Simulation summary

ωB97M-V//ωB97X-D3(BJ) predicts that gaseous HCOCl (name: formyl chloride) (remark: not checked against measurements) has an adiabatic electron affinity (AEA) with the anion as a loose complex of fragments of 0.66 eV. r2SCAN-D4//ωB97X-D3(BJ) predicts that gaseous HfCp2(NH2)2 (name: diamidobis(cyclopentadienyl)hafnium) (remark: not checked against measurements; more diffuse functions might bind the anion more; the ion is at best metastable) has an adiabatic EA of -0.57 eV and an anion vertical electron detachment energy (VEDE) of 0.22 eV. ωB97M-V//ωB97X-D3(BJ) predicts that gaseous Se(NCO) (name: (isocyanato)selenium) (remark: not checked against measurements) has an adiabatic EA of 2.55 eV. ωB97M-V//ωB97X-D3(BJ) predicts that gaseous Rh(OAc) (name: (acetato)rhodium) (remark: not checked against measurements; a ground state's spin is unsure) has an adiabatic EA of 0.80 eV and an anion vertical electron detachment energy (VEDE) of 1.17 eV. B2GP-PLYP-D3(BJ)//ωB97X-D3(BJ) predicts that gaseous benzotriazole (remark: more diffuse functions might bind the anion more; the ion is at best metastable; a dipole-bound anion wouldn't show in this basis) has an adiabatic EA of -0.20 eV. ωB97M-V//ωB97X-D3(BJ) gives gaseous Sc(NH2)3 (name: triamidoscandium) (remark: not checked against measurements; the ion is at best metastable) an adiabatic EA of -0.04 eV and an anion vertical electron detachment energy (VEDE) of 0.25 eV. r2SCAN-D4//ωB97X-D3(BJ) predicts that gaseous C2F5Cl (name: chloropentafluoroethane) (remark: not checked against measurements) has an electron affinity (adiabatic, anion much stretched) of 0.82 eV and a vertical electron detachment energy of the strongly stretched anion of 3.03 eV. ωB97M-V//ωB97X-D3(BJ) gives gaseous ZnEt(vinyl) (name: ethyl(vinyl)zinc) (remark: not checked against measurements; the ion is at best metastable) an adiabatic EA of -0.42 eV and an anion vertical electron detachment energy (VEDE) of 0.21 eV. PBE0-D3(BJ)//ωB97X-D3(BJ) gives gaseous LaF2 (name: lanthanum difluoride) (remark: not checked against measurements; the ion may have a lower form) an adiabatic EA of 0.84 eV and an anion vertical electron detachment energy (VEDE) of 0.97 eV. ωB97M-V//ωB97X-D3(BJ) gives gaseous nacnac (name: the neutral radical of the N,N'-dimethyl-2,4-pentanediiminato ligand) an adiabatic EA of 1.70 eV. r2SCAN-D4//ωB97X-D3(BJ) gives gaseous NCl (name: nitrogen monochloride) (remark: not checked against measurements; the ion is at best metastable) an adiabatic EA of 0.55 eV and an anion vertical electron detachment energy (VEDE) of 0.70 eV. PBE0-D3(BJ)//ωB97X-D3(BJ) predicts that gaseous MoF2(OH) (name: difluoro(hydroxo)molybdenum) (remark: not checked against measurements; a ground state's spin is unsure) has an adiabatic EA of 0.83 eV and an anion vertical electron detachment energy (VEDE) of 0.95 eV.